Within transition-state theory on optB88-vdW//r2SCAN+rVV10, bis(diethylamino)silane adsorbed on amorphous SiO₂ surface with an OH density of 4.1 nm⁻² (1.45 nm² periodic slab, gas held at 10 Pa) (remark: not checked against measurements; one patch of a glass that a learned potential made; the reference surface relaxed to a lower form; the slab has a lower form) is found to have a log10 of the equilibrium site occupancy (fraction of sites) by the intact molecule at 250 °C, neglecting reactions of -2.1.
Within transition-state theory on r2SCAN+rVV10, MoO2Cl2 adsorbed on a full inhibitor layer of trimethoxy(propyl)silane (bound by Si(nPr)(OMe)3 → SiC6H15O3* + ½ H2; 1.9 per nm²) on Ru(0001) (clean surface) (1.57 nm² periodic slab, gas held at 10 Pa) (remark: not checked against measurements; it binds more strongly between the inhibitors; the adsorbed precursor is ionized, so this holds only at about one per cell; with estimated vibrations) is found to have a log10 of the equilibrium site occupancy (fraction of sites) by the intact molecule at 400 °C, neglecting reactions of -5.8.
HfCl4 adsorbed on a full inhibitor layer of benzenethiol (bound by PhSH + NH2* → C6H5S* + NH3; 3.4 per nm²), less one molecule per cell, on a-Si₃N₄ with 4.3 NH₂/nm² and 4.3 NH/nm² (1.16 nm² periodic slab, gas held at 10 Pa) was studied in transition-state theory on optB88-vdW//r2SCAN+rVV10 (remark: not checked against measurements; one patch of a glass that a learned potential made; the slab has a lower form; with estimated vibrations), where its log10 of the equilibrium site occupancy (fraction of sites) by the intact molecule at 250 °C, neglecting reactions equals -1.4.
SiH2I2 adsorbed on a full inhibitor layer of butanethiol (bound by BuSH → C4H9* + S* + ½ H2; 2.7 per nm²), less one molecule per cell, on W(110) (clean surface) (1.48 nm² periodic slab, gas held at 10 Pa) was studied in transition-state theory on r2SCAN+rVV10 (remark: not checked against measurements; with estimated vibrations), where its log10 of the equilibrium site occupancy (fraction of sites) by the intact molecule at 400 °C, neglecting reactions equals 0.0.